Computed values

amorphous mixed oxide of indium, gallium and zinc in the atomic proportions 2:2:1, In atom (bonded to 5 O at 2.09 to 2.22 Å), pristine, quenched model 1 by HSE06 on r2SCAN geometries (remark: such values missed their lab check, which had only other elements; a learned potential made the glass) → C_Q (e²qQ/h) of ¹¹⁵In -169 MHz
amorphous In2O3, In atom (bonded to 5 O; 3.40 Å from the defect) at interstitial H (charge -1; as H on metal; nearest metals In at 1.8 Å, In at 2.0 Å, In at 3.1 Å, In at 3.4 Å and In at 3.4 Å) by HSE06 on r2SCAN geometries (remark: such values missed their lab check, which had only other elements; a learned potential made the glass; usually not the lowest form at this charge; includes a lasting rearrangement of the glass) → C_Q (e²qQ/h) of ¹¹⁵In -60 MHz
amorphous mixed oxide of indium, gallium and zinc in the atomic proportions 5:1:6, In atom (bonded to 5 O at 2.14 to 2.32 Å), pristine, quenched model 4 by HSE06 on r2SCAN geometries (remark: such values missed their lab check, which had only other elements; a learned potential made the glass) → C_Q (e²qQ/h) of ¹¹⁵In 188 MHz
amorphous In-Ga-Zn oxide (In:Ga:Zn = 1:3:6), In atom (bonded to 6 O; 2.68 Å from the defect) at interstitial H (charge -1; as a hydroxyl; nearest metals Zn at 2.4 Å, Zn at 2.7 Å, In at 2.7 Å, In at 2.7 Å and In at 2.8 Å) by LAK on r2SCAN geometries (remark: such values missed their lab check, which had only other elements; a learned potential made the glass; metals trap two of the electrons, and in HSE06 such forms are almost never as stable as charge +1; includes a lasting rearrangement of the glass) → C_Q (e²qQ/h) of ¹¹⁵In -332 MHz
amorphous indium zinc oxide with an atomic In:Zn ratio of 2:1, In atom (bonded to 5 O; 3.61 Å from the defect) at interstitial H (charge +1; as a hydroxyl; nearest metals Zn at 2.7 Å, In at 2.7 Å, In at 2.9 Å, Zn at 3.0 Å and In at 3.2 Å) by DFT (r2SCAN) (remark: such values missed their lab check, which had only other elements; a learned potential made the glass) → C_Q (e²qQ/h) of ¹¹⁵In -161 MHz, electric-field-gradient (EFG) asymmetry η 0.37
amorphous mixed oxide of indium, gallium and zinc in the atomic proportions 2:1:2, In atom (bonded to 5 O at 2.09 to 2.15 Å), pristine, quenched model 4 by HSE06 on r2SCAN geometries (remark: such values missed their lab check, which had only other elements; a learned potential made the glass) → C_Q (e²qQ/h) of ¹¹⁵In 202 MHz
InGaZnO4 quenched into the amorphous state at 270 K ps⁻¹, In atom (with a share of the trapped electrons; neighbours O at 2.14, 2.23, 2.24, 2.38 and 2.63 Å; nearest metal In at 2.80 Å; 5.23 Å from the defect) at an O vacancy holding one H (charge -1; as H on metal; the missing O was bonded to 2 In and 2 Ga; nearest metals Ga at 1.8 Å, Ga at 2.3 Å, In at 2.5 Å, Zn at 3.4 Å and In at 3.5 Å) by DFT (r2SCAN) (remark: such values missed their lab check, which had only other elements; a learned potential made the glass; the structure isn't a minimum in HSE06; it may ionize in a larger cell; metals trap two of the electrons, and in HSE06 such forms are almost never as stable as charge +1; includes a lasting rearrangement of the glass) → C_Q (e²qQ/h) of ¹¹⁵In -307 MHz, electric-field-gradient (EFG) asymmetry η 0.77
amorphous mixed oxide of indium, gallium and zinc in the atomic proportions 4:2:3, In atom (bonded to 5 O; 3.77 Å from the defect) at an O vacancy (charge 0; the missing O was bonded to 3 In and 1 Zn; nearest metals In at 1.7 Å, In at 2.1 Å, Zn at 2.4 Å, In at 2.7 Å and Zn at 3.1 Å) by LAK on r2SCAN geometries (remark: such values missed their lab check, which had only other elements; a learned potential made the glass; it may ionize in a larger cell; the sign means little, as η is near 1) → C_Q (e²qQ/h) of ¹¹⁵In 164 MHz
amorphous indium gallium oxide with an atomic In:Ga ratio of 2:1, In atom (neighbours O at 2.05, 2.08, 2.15, 2.17 and 2.25 Å; nearest metal Ga at 3.01 Å; 2.56 Å from the defect) at interstitial H (charge +1; as a hydroxyl; nearest metals In at 2.5 Å, In at 2.6 Å, Ga at 2.6 Å, In at 2.6 Å and In at 2.7 Å) by HSE06 on r2SCAN geometries (remark: such values missed their lab check, which had only other elements; a learned potential made the glass) → C_Q (e²qQ/h) of ¹¹⁵In 380 MHz, electric-field-gradient (EFG) asymmetry η 0.40
amorphous In-Ga-Zn oxide (In:Ga:Zn = 4:1:1), In atom (bonded to 5 O; to 6 O without the defect; 2.83 Å from the defect) at an O vacancy holding one H (charge +1; as H on metal; the missing O was bonded to 3 In and 1 Ga; nearest metals In at 2.2 Å, In at 2.3 Å, Zn at 2.8 Å, In at 2.8 Å and Ga at 3.3 Å) by HSE06 on r2SCAN geometries (remark: such values missed their lab check, which had only other elements; a learned potential made the glass) → C_Q (e²qQ/h) of ¹¹⁵In 145 MHz
amorphous indium zinc oxide with an atomic In:Zn ratio of 1:2, In atom (bonded to 5 O; 3.09 Å from the defect) at interstitial H (charge +1; as a hydroxyl; nearest metals Zn at 2.4 Å, Zn at 2.6 Å, Zn at 2.6 Å, Zn at 2.6 Å and Zn at 2.7 Å) by DFT (r2SCAN) (remark: such values missed their lab check, which had only other elements; a learned potential made the glass; the structure isn't a minimum in HSE06) → C_Q (e²qQ/h) of ¹¹⁵In 166 MHz, electric-field-gradient (EFG) asymmetry η 0.87
amorphous indium gallium oxide with an atomic In:Ga ratio of 1:5, In atom (bonded to 6 O; 3.86 Å from the defect) at an O vacancy holding one H (charge -1; as H on metal; the missing O was bonded to 3 Ga; nearest metals Ga at 1.9 Å, Ga at 2.0 Å, Ga at 2.6 Å, Ga at 3.2 Å and Ga at 3.4 Å) by DFT (r2SCAN) (remark: such values missed their lab check, which had only other elements; a learned potential made the glass; metals trap two of the electrons, and in HSE06 such forms are almost never as stable as charge +1) → C_Q (e²qQ/h) of ¹¹⁵In -194 MHz, electric-field-gradient (EFG) asymmetry η 0.50
amorphous mixed oxide of indium, gallium and zinc in the atomic proportions 1:2:1, In atom (bonded to 6 O at 2.05 to 2.39 Å), pristine, quenched model 3 by LAK on r2SCAN geometries (remark: such values missed their lab check, which had only other elements; a learned potential made the glass) → C_Q (e²qQ/h) of ¹¹⁵In -289 MHz
amorphous mixed oxide of indium, gallium and zinc in the atomic proportions 3:2:1, In atom (bonded to 6 O; 3.52 Å from the defect) at interstitial H (charge -1; as a hydroxyl; nearest metals Ga at 2.4 Å, Zn at 2.6 Å, In at 2.7 Å, Ga at 2.8 Å and In at 2.9 Å) by DFT (r2SCAN) (remark: such values missed their lab check, which had only other elements; a learned potential made the glass; it may ionize in a larger cell; metals trap two of the electrons, and in HSE06 such forms are almost never as stable as charge +1; the sign means little, as η is near 1) → C_Q (e²qQ/h) of ¹¹⁵In -274 MHz, electric-field-gradient (EFG) asymmetry η 0.99
amorphous In-Zn oxide (In:Zn = 1:1), In atom (bonded to 6 O; 3.88 Å from the defect) at interstitial H (charge -1; as H on metal; nearest metals Zn at 1.8 Å, In at 1.9 Å, Zn at 2.0 Å, Zn at 3.0 Å and In at 3.1 Å) by LAK on r2SCAN geometries (remark: such values missed their lab check, which had only other elements; a learned potential made the glass; it may ionize in a larger cell; usually not the lowest form at this charge) → C_Q (e²qQ/h) of ¹¹⁵In -122 MHz
amorphous mixed oxide of indium, gallium and zinc in the atomic proportions 2:1:1, In atom (bonded to 6 O; 3.92 Å from the defect) at interstitial H (charge -1; as a hydroxyl; nearest metals Ga at 2.4 Å, In at 2.5 Å, In at 2.6 Å, Zn at 2.7 Å and In at 3.0 Å) by LAK on r2SCAN geometries (remark: such values missed their lab check, which had only other elements; a learned potential made the glass; it may ionize in a larger cell; metals trap two of the electrons, and in HSE06 such forms are almost never as stable as charge +1) → C_Q (e²qQ/h) of ¹¹⁵In -223 MHz
amorphous In-Ga-Zn oxide (In:Ga:Zn = 3:1:1), In atom (bonded to 5 O; 3.58 Å from the defect) at an O vacancy holding one H (charge -1; as H on metal; the missing O was bonded to 3 In; nearest metals In at 1.8 Å, In at 1.9 Å, In at 2.1 Å, Ga at 3.5 Å and In at 3.7 Å) by HSE06 on r2SCAN geometries (remark: such values missed their lab check, which had only other elements; a learned potential made the glass; it may ionize in a larger cell; metals trap two of the electrons, and in HSE06 such forms are almost never as stable as charge +1) → C_Q (e²qQ/h) of ¹¹⁵In 396 MHz
amorphous indium gallium oxide with an atomic In:Ga ratio of 3:1, In atom (bonded to 6 O at 2.07 to 2.40 Å), pristine, quenched model 3 by DFT (r2SCAN) (remark: such values missed their lab check, which had only other elements; a learned potential made the glass) → C_Q (e²qQ/h) of ¹¹⁵In 205 MHz, electric-field-gradient (EFG) asymmetry η 0.64
amorphous In-Ga-Zn oxide (In:Ga:Zn = 1:1:2), In atom (bonded to 6 O; to 5 O without the defect; 2.60 Å from the defect) at an O vacancy holding one H (charge +1; as H on metal; the missing O was bonded to 2 In and 2 Zn; nearest metals In at 1.9 Å, Zn at 2.5 Å, In at 2.6 Å, Zn at 3.0 Å and Zn at 3.4 Å) by HSE06 on r2SCAN geometries (remark: such values missed their lab check, which had only other elements; a learned potential made the glass) → C_Q (e²qQ/h) of ¹¹⁵In -238 MHz
amorphous In-Ga-Zn oxide (In:Ga:Zn = 3:1:2), In atom (with a share of the trapped electrons; neighbours O at 2.23, 2.25, 2.28 and 2.30 Å; nearest metal Zn at 3.10 Å; 1.66 Å from the defect) at an O vacancy holding one H (charge -1; as H on metal; the missing O was bonded to 3 In and 1 Zn; nearest metals In at 1.7 Å, In at 2.1 Å, In at 2.5 Å, In at 2.7 Å and Zn at 3.7 Å) by HSE06 on r2SCAN geometries (remark: such values missed their lab check, which had only other elements; a learned potential made the glass; it may ionize in a larger cell; metals trap two of the electrons, and in HSE06 such forms are almost never as stable as charge +1; the sign means little, as η is near 1) → C_Q (e²qQ/h) of ¹¹⁵In 88 MHz, electric-field-gradient (EFG) asymmetry η 0.73
amorphous mixed oxide of indium, gallium and zinc in the atomic proportions 5:1:3, In atom (bonded to 5 O and 1 H; to 6 O without the defect; 1.89 Å from the defect) at an O vacancy holding one H (charge -1; as H on metal; the missing O was bonded to 2 In, 1 Ga and 1 Zn; nearest metals In at 1.8 Å, In at 1.9 Å, In at 2.7 Å, In at 3.3 Å and Ga at 3.6 Å) by DFT (r2SCAN) (remark: such values missed their lab check, which had only other elements; a learned potential made the glass; it may ionize in a larger cell; metals trap two of the electrons, and in HSE06 such forms are almost never as stable as charge +1) → C_Q (e²qQ/h) of ¹¹⁵In 185 MHz, electric-field-gradient (EFG) asymmetry η 0.65
amorphous indium zinc oxide with an atomic In:Zn ratio of 5:1, In atom (bonded to 4 O; 3.47 Å from the defect) at interstitial H (charge -1; as H on metal; nearest metals Zn at 1.6 Å, In at 1.9 Å, In at 2.9 Å, Zn at 3.1 Å and In at 3.5 Å) by LAK on r2SCAN geometries (remark: such values missed their lab check, which had only other elements; a learned potential made the glass; usually not the lowest form at this charge; the sign means little, as η is near 1) → C_Q (e²qQ/h) of ¹¹⁵In 321 MHz